Calculated properties

* NiCoAl in Cmcm: GGA-PBEsol (remark: without LO-TO splitting) highest phonon wavenumber at q = 0 (without LO–TO splitting) 365 cm⁻¹
* BiSc4As2Te in Cmmm, no. 65: PET-MAD-S 1.6 (machine-learned potential) G_VRH 45.73 GPa, E_Hill 113.0 GPa, highest phonon frequency at q = 0 for the cell used in the calculation 259.2 cm⁻¹, mixing energy relative to Sc4Bi3Te and Sc4As3Te in the Cmmm structure 85.82 meV atom⁻¹, Poisson's ratio from the Hill-averaged bulk and shear moduli 0.236, longitudinal sound velocity vl (polycrystalline) 4.730 km/s
* TiV2 intermetallic in I4/mmm, no. 139: GGA-PBEsol DOS near EF (about ±0.2 eV) 1.525 states/eV per atom, average vF 2.773 10⁵ m/s, G_VRH 38.89 GPa, E_Hill 107.8 GPa, C11 255.3 GPa, C12 104.8 GPa
* PtNO2F6 in Cmmm, no. 65, at 4.5 GPa: optPBE-vdW cell volume per atom 11.8 Å^3/atom
* LaNiCu2 in R3m: HSE DOS near EF (about ±0.2 eV) 0.400 states/eV per atom, average vF 4.975 10⁵ m/s
* PtSeO4 in I-4, no. 82: MACE-MPA-0 (machine-learned potential) G_VRH 25.58 GPa, E_Hill 63.77 GPa, C11 126.3 GPa, C12 -0.19 GPa, C13 24.02 GPa, C33 49.91 GPa
* vanadium titanium selenide (VTi2Se6) in R-3, no. 148, on the lattice of SnTi2Se6: optB88-vdW+SOC net magnetization 0.14 Bohr magnetons per atom
* barium titanium oxide (Ba3Ti2O7) in I4/mmm, no. 139: HSE heat of formation -3.15 eV atom⁻¹
* tin lead oxide (SnPb5O8) in P-1, no. 2: r2SCAN+rVV10 average electron effective mass 0.90 m_e
* Ru2LaAsP in I4mm, no. 107: GGA-PBEsol heat of formation -0.94 eV atom⁻¹
* GeSi5 in P3m1, no. 156, -2.25% biaxial strain in the (0001) plane: HSE calculated bandgap 0.89 eV
* tin platinum selenide (SnPt2Se6) in C2/m, no. 12: rVV10 G_VRH 20.16 GPa, E_Hill 52.25 GPa, Poisson's ratio from the Hill-averaged bulk and shear moduli 0.296